Calculated properties

With PBEsol, we obtain for the (110) surface of Ni2TaMg in P4/mmm (film 6.5 angstroms in thickness) an electronic density of states near the Fermi level (within about 0.2 eV) of 0.699 states/eV per atom.
With r2SCAN+rVV10+SOC, we obtain for the (11-20) surface of AuCaAs in P-6m2 (film 6.5 angstroms in thickness) (remark: doubtful: the k-mesh, or the interpolation on it, may be too coarse) an electronic density of states near the Fermi level (within about 0.2 eV) of 0.222 states/eV per atom.
Calculations on the (100) surface of LuAu3 in Pmmn (9.8 Å film) with r2SCAN (remark: doubtful) yield an electronic density of states near the Fermi level (within about 0.2 eV) of 0.343 states/eV per atom.
Calculations on the (110) surface of VPt8 in I4/mmm (17.6 Å film) with HSEsol yield an electronic density of states near the Fermi level (within about 0.2 eV) of 0.783 states/eV per atom.
Calculations on the (100) surface of SnHgS2 in P-1 (11.2 Å film) with PBEsol yield an electronic density of states near the Fermi level (within about 0.2 eV) of 0.343 states/eV per atom.
With HSE06, we obtain for the (311) surface of Pd in Fm-3m (5.8 Å film) an electronic density of states near the Fermi level (within about 0.2 eV) of 1.035 states/eV per atom.
Calculations on a (100) slab of Ni2Ca2Ge (approximately 9 Å thick, indexed in the ordered unit cell, with Ba on the outermost Ca sites) with PBEsol yield an electronic density of states near the Fermi level (within about 0.2 eV) of 0.661 states/eV per atom.
With EV93, we obtain for the (100) surface of Zn4YCa in Immm (film 8.8 angstroms in thickness) an electronic density of states near the Fermi level (within about 0.2 eV) of 0.862 states/eV per atom.
Calculations on the (101) surface of NiTa4P in P4/mcc (film 3.8 angstroms in thickness) with r2SCAN yield an electronic density of states near the Fermi level (within about 0.2 eV) of 0.817 states/eV per atom.
Calculations on the (100) surface of AuLaN in P4/nmm (film 7.3 angstroms in thickness) with TM yield an electronic density of states near the Fermi level (within about 0.2 eV) of 0.249 states/eV per atom.
With LDA, we obtain for the (110) surface of Ni2TiSc in P4/mmm (film 8.5 angstroms in thickness) an electronic density of states near the Fermi level (within about 0.2 eV) of 0.904 states/eV per atom.
With r2SCAN, we obtain for a (10-10) slab of Ga2Cu3Pd4 (approximately 7 Å thick, indexed in the ordered unit cell, with Ag on the outermost Cu sites) an electronic density of states near the Fermi level (within about 0.2 eV) of 0.369 states/eV per atom.